Calculated properties

Q: What does ωB97M-V//ωB97X-D3(BJ) give for gaseous TaH3 (name: tantalum trihydride)?
A: The cation relaxation energy (E_relaxed − E_neutral geometry) is -0.27 eV and the energy change on structural relaxation of the anion after vertical electron attachment is -0.12 eV.

Q: What does ωB97M-V//ωB97X-D3(BJ) give for gaseous NiS (name: nickel monosulfide)?
A: The cation relaxation energy (E_relaxed − E_neutral geometry) is -0.03 eV.

Q: What does ωB97M-V//ωB97X-D3(BJ) give for gaseous 1-C6H12 (name: 1-hexene)?
A: The cation relaxation energy (E_relaxed − E_neutral geometry) is -0.31 eV.

Q: What does ωB97M-V//ωB97X-D3(BJ) give for gaseous ScF2 (name: scandium difluoride)?
A: The cation relaxation energy (E_relaxed − E_neutral geometry) is -0.17 eV and the energy change on structural relaxation of the anion after vertical electron attachment is -0.02 eV.